Calculated properties

The reaction C2H2N3* + H* → triazole at a full inhibitor layer of 1,2,4-triazole (bound by triazole + NH2* → C2H2N3* + NH3; 3.4 per nm²) on amorphous Si3N4 surface with 4.3 NH2 nm⁻² and 4.3 NH nm⁻² (supercell area of 1.16 nm²) was studied in HSE06-D3(BJ)//r2SCAN+rVV10 (remark: r2SCAN+rVV10 missed its lab check on layers' densities and losses; a higher saddle may lie on the way; its edge-sharing tetrahedra may be unusually reactive; one patch of a glass that a learned potential made; the slab has a lower form), where its energy barrier equals 1.77 eV.
B on Si's site next to interstitial O in 4H-SiC (space group P63mc) (4H polytype, charge 0, spin 1/2, on the hexagonal site of Si, about C1 symmetry, nucleus: O with 1 B at 1.38 Å and 1 C at 1.44 Å, part of the defect, 2.29 Å from the atom with the most spin) was studied in HSE06 hybrid DFT, where its smallest-magnitude principal value of the ¹⁷O hyperfine tensor equals -120 MHz, its ¹⁷O HFC principal value Aii (second largest in magnitude) equals -121 MHz, its ¹⁷O principal hyperfine coupling constant (largest in magnitude) equals -149 MHz and its core-polarisation term of the isotropic ¹⁷O HFCC equals 5.47 MHz.
a free-standing (-111) film of 6 cation layers cut from monoclinic (P21/c) ZrO2 (bare, doped with 2 N for O and 1 O vacancy per 44 Å² cell, dopants in the outermost cation layer) was studied in r2SCAN+rVV10 (remark: not checked against measurements), where its mean number of cations bound to N equals 4, its mean nitrogen bond length ⟨d⟩ equals 2.135 angstrom, its average q_Bader(N) equals -1.67 e, its minimum N–N separation equals 3.70 angstrom, its minimum distance r_min from N to the O vacancy site equals 3.04 angstrom and its mean change in the vectors of bonds distant from the dopant sites equals 0.01 angstrom.
A C atom (in C8H10O2Ru; bonded to 3 H and C; one of 2 alike) of the adsorbed product of the step Ru(dmbd)(CO)3 → Ru(dmbd)(CO)2* + CO* (dmbd = 2,3-dimethylbutadiene) on clean Ru(0001) surface (adsorbed at a surface density of 0.99 × 10¹⁴ per cm²) was studied in PBEsol ΔSCF on r2SCAN+rVV10 geometries (remark: not checked against measurements; the product may have lower forms; a charge-transfer final state, so the main line may lie higher), where its core-level C 1s binding-energy shift (relative to C bonded to 3 H and C in gaseous Ru(dmbd)(CO)3, after adding the adsorbate-free surface's work function) equals -1.23 eV.
Within LAK on r2SCAN geometries, an H atom (of a hydroxyl; nearest O at 0.995 and 1.73 Å; its O has Ga at 1.87 Å (which has 5 O), In at 2.10 Å (6 O)) at interstitial H (charge +1; as a hydroxyl; nearest metals Ga at 2.3 Å, In at 2.6 Å, Ga at 2.6 Å, Zn at 2.7 Å and Ga at 2.9 Å) in amorphous InGaZnO4 (remark: such values missed their lab check, which had only other elements; a learned potential made the glass) is found to have a NQCC C_Q for ²H of 0.201 MHz and an EFG asymmetry parameter η of 0.12.
layered hexagonal phase of Al0.67Sc0.33N containing calcium at 2.08% and hafnium at 2.08% of the cation sites, constrained to stay flat (relaxed lattice parameters and positions (zero stress), one Al30Sc16HfCaN48 SQS, no configurational averaging) was studied in r2SCAN+rVV10, where its effective coordination number of Al equals 4.5, its mean Al bond length equals 1.980 angstrom, its effective coordination number of Sc equals 4.8, its mean Sc bond length equals 2.116 angstrom, its effective coordination number of Ca equals 4.9 and its mean Ca bond length equals 2.256 angstrom.
Dimethylbis(methylcyclopentadienyl)hafnium adsorbed on a full inhibitor layer of (dimethylamino)trimethylsilane (bound by SiMe3(NMe2) + H* → SiC3H9* + C2H7N; 2.5 per nm²) on a-HfO2 (6.7 OH/nm²) (supercell area of 1.19 nm²) was studied in transition-state theory on rev-vdW-DF2//r2SCAN+rVV10 (remark: not checked against measurements; one patch of a glass that a learned potential made; with estimated vibrations), where its log10 of the rate coefficient for molecular desorption in s⁻¹ at 150 °C equals 11.9.
The initial uptake of tricarbonyl(trimethylenemethane)ruthenium after the inhibitor (dimethylamino)trimethylsilane (100 Pa; a full layer wherever it stays) on (100)-oriented Cu2O carrying 5.6 OH/nm² in bridge sites (simulating copper's native oxide) relative to an amorphous SiO2 substrate carrying 4.1 OH/nm² (gas-phase precursor at a pressure of 10 Pa) was studied in transition-state theory on rev-vdW-DF2//r2SCAN+rVV10 (no better than guessing on published processes) (remark: this method missed its lab check on sticking probabilities; first steps on ideal surfaces, not a film's selectivity; one patch of a glass that a learned potential made; the limits are for a further step that takes 1 s or no time; the reference surface relaxed to a lower form; the slab has a lower form; this approach missed its lab check on selectivity; uptake on SiO2 is rough; uptake on oxidised Cu may be too low), where its lower limit of log10 of the uptake rate on oxidised Cu over that on SiO2 at 150 °C equals -13.7, its lower limit of log10 of the uptake rate on oxidised Cu over that on SiO2 at 250 °C equals -10.9, its upper limit of the common logarithm of the ratio of the uptake rate on oxidized copper to that on SiO2 at 150 °C equals -8.5 and its upper limit of the common logarithm of the ratio of the uptake rate on oxidized copper to that on SiO2 at 250 °C equals -5.4.
rutile TiO2 with 1 Ti replaced by Ca and 2 interstitial hydrogen in a supercell of 16 formula units (most favorable arrangement found, P1 symmetry, no external stress) was studied in DFT (PBEsol) (remark: not checked against measurements; the rutile cell can't hold a distortion that may lower it), where its calculated bandgap equals 2.07 eV.
Ru on Ga's site in zinc-blende GaP (space group F-43m) (net spin 1 μB at charge 0 and 2 μB at charge -1) was studied in HISS (remark: the spin is unsure; such values missed their lab check), where its spectral width of the emission at T = 0 K (e⁻ capture, initial q = 0) equals 0.16 eV and its emission FWHM at 0 K for hole capture in charge state -1 equals 0.17 eV.
Within scalar-relativistic MP2, an isolated neutral Ar–Pt atom pair (spin treatment: unrestricted, state: lowest found) (remark: unlike r2SCAN's) is found to have a net unpaired electron count at an internuclear distance of 2.4 Å of 0.00 and a net unpaired electron count at an internuclear distance of 2.6 Å of 0.00.
Within harmonic transition-state theory on optB88-vdW//rev-vdW-DF2, NH2N(a) → NHN(a) + H(a) on the Ni(111) facet (remark: the same calculation in rev-vdW-DF2 missed its lab check on barriers) is found to have a log10 of the rate constant of the forward reaction in s⁻¹ at 200 °C of 1.2, a log10 of the rate constant of the forward reaction in s⁻¹ at 300 °C of 3.2, a log10 of the rate constant of the forward reaction in s⁻¹ at 400 °C of 4.6 and a 300 °C reverse rate constant per site at unit coverages, log10(k/s⁻¹) of 3.4.
Within PBEsol + Kubo-Greenwood, O randomly substituted for N in TiN (space group Fm-3m) (12% of N sites, equivalent to 5.8 per 100 total lattice sites, no thermal vibrations, isotropic average) (remark: not checked against measurements) is found to have a residual (zero-temperature) resistivity of 23.0 μΩ·cm and a specific residual resistivity of the defects ρ0/c of 4.0 μΩ cm per % of sites.
Within LAK on r2SCAN geometries, SiGe (F-43m) with P on 3.7% of the Ge sites (8.7×10²⁰ cm⁻³) (ordered alloy, periodic array of neutral dopants, at the undoped r2SCAN lattice, no spin-orbit coupling) (remark: the same calculation in HSE06 missed its lab check) is found to have an electron effective mass from the plasma frequency of 0.397 m0 and a ħω_p of 1.74 eV.
Within ωB97M-V//r2SCAN+rVV10 with a CCSD(T) cluster correction, the etch step (*O)3SiF + HF(g) + H2O(g) → (*O)2SiF2 + *OH + H2O(g) (HF breaking the Si-O back bond, with H2O as the proton's relay) on amorphous SiO2 with 4.1 OH per nm² (at a site where one Si atom starts bonded to F at 1.58, O at 1.60, O at 1.61, O at 1.63 Å, 1.45 nm² cell) (remark: not checked against measurements; one patch of a glass that a learned potential made; one site of one small amorphous model; the reference surface relaxed to a lower form; the surface is metastable, as it has a lower form) is found to have a coadsorption energy of the two molecules before reaction (negative = bound) of -1.16 eV, an overall reaction energy, separated reactants to separated products of -1.32 eV, a ΔE_rxn (separated reactants → adsorbed products, before desorption) of -1.97 eV and a desorption energy of the volatile product of 0.65 eV.
The gallium–phosphorus complex (Ga_i–P_N) in GaN (charge +1, atom: N with 5 Ga at 1.99 to 2.18 Å, 2.2 Å from the defect) was studied in PBEsol ΔSCF on r2SCAN geometries (remark: such values missed their lab check), where its N 1s core-level binding energy shift from the defect-free crystal equals 0.66 eV.